Computed values

HSE12s run on Cu5Zn6 in Immm finished: density of states within about 0.4 eV of the Fermi energy = 0.240 states/eV per atom
DFT (PBEsol) run on L12 Fe3Ga in Pm-3m, Ag substituting for Ga, 1 in 8 finished: density of states within about 0.4 eV of the Fermi energy = 0.747 states/eV per atom, spin polarization near the Fermi level = -14.85 %, M_tot per cell = 55.21 Bohr magnetons, largest atomic spin magnetic moment = 2.380 Bohr magnetons
DFT (PBEsol) run on Au₂Cu₃Al₂ in C2/m, (001) slab, slab thickness = 6.3 Å finished: work function Φ = 4.30 eV
EV93 run on PbSi₅Ge₆ in P3m1, neutral missing Ge atom (site 2 of 6), 36 atoms/cell finished: density of states within about 0.4 eV of the Fermi energy = 0.172 states/eV per atom
hybrid DFT (HSE06) run on HfCrAlC in P6̄m2, neutral missing Hf atom, 32 atoms/cell finished: density of states within about 0.4 eV of the Fermi energy = 0.300 states/eV per atom, spin polarization near the Fermi level = -17.72 %, M_tot per cell = 16 Bohr magnetons, largest atomic spin magnetic moment = 2.377 Bohr magnetons
DFT (r2SCAN) run on Cd₂HgSe₃ in R3, neutral Cd-on-Hg antisite defect (site 2 of 2), 24-atom supercell, elemental reference states finished: E_f = -1.04 eV
r2SCAN-L run on LN-type ZnSnO₃, substitutional Re on the Zn site, substituted fraction x = 1/8 (remark: doubtful: differences from other cells or methods may come from unequal k-meshes, smearings or other settings) finished: largest atomic spin magnetic moment = 2.262 Bohr magnetons
DFT (r2SCAN) run on Zr4BTe4 in C2/m, Se substituting for Te (4-fold site), 1 in 12 finished: density of states within about 0.4 eV of the Fermi energy = 0.335 states/eV per atom